Computed values

GGA-PBEsol predicts that Ga2PAs (space group F-43m) has an energy difference ΔE with respect to the P-4m2 ordered configuration of 1.711 meV per atom.

GGA-PBEsol gives VF2 (space group P42/mnm) (+0.5% biaxial strain in the (001) plane) (remark: without LO-TO splitting) a maximum zone-center phonon frequency (no LO-TO splitting) of 464 cm⁻¹.